Computed values

Q: What does ωB97M-V//ωB97X-D3(BJ) give for the gas-phase ion-pair formation e⁻ + Zn(OSiMe3) → Zn⁺ + OSiMe3⁻ + e⁻ (remark: not checked against measurements)?
A: The thermodynamic threshold (T = 0 K) is 8.48 eV.

Task: estimate the ωB97M-V//ωB97X-D3(BJ) result for the gas-phase reaction e + NiPr → (CH₃)₂CN⁺ + H + 2e with rearrangement of the fragment ion (parent molecule: isopropylnitrene) (remark: not checked against measurements).
Answer: thermodynamic threshold (T = 0 K) 7.35 eV

Q: What does ωB97M-V//ωB97X-D3(BJ) give for the gas-phase dissociative electron attachment e⁻ + SiMe(OEt)2 → SiMe(OEt) + OEt⁻ (remark: not checked against measurements)?
A: The thermodynamic threshold (T = 0 K) is 1.58 eV.

Task: estimate the B2GP-PLYP-D3(BJ)//ωB97X-D3(BJ) result for the gas-phase dissociative ionization e⁻ + AsPhCl2 → AsPhCl⁺ + Cl + 2 e⁻ (remark: not checked against measurements).
Answer: thermodynamic threshold (T = 0 K) 10.62 eV

Q: What does CCSD(T)//ωB97X-D3(BJ) give for dissociative electron attachment to gas-phase CrO₂(OH) yielding CrO(OH)⁻ + O (remark: not checked against measurements; a large triples correction; spin-contaminated)?
A: The thermodynamic threshold (T = 0 K) is 3.93 eV.

Q: What does CCSD(T)//ωB97X-D3(BJ) give for the SiF₂Br + H⁺ + 2e⁻ channel in the electron ionization of gas-phase SiHF₂Br (remark: not checked against measurements)?
A: The thermodynamic threshold (T = 0 K) is 17.70 eV.

Task: estimate the ωB97M-V//ωB97X-D3(BJ) result for the polar dissociation of an isolated TiCl₄(OH₂) molecule to TiCl₃(OH₂)⁺ and Cl⁻ by electron impact (remark: not checked against measurements).
Answer: thermodynamic threshold (T = 0 K) 7.23 eV

Task: estimate the ωB97M-V//ωB97X-D3(BJ) result for the polar dissociation of an isolated SbCl₂ molecule to SbCl⁺ and Cl⁻ by electron impact (remark: not checked against measurements).
Answer: thermodynamic threshold (T = 0 K) 7.99 eV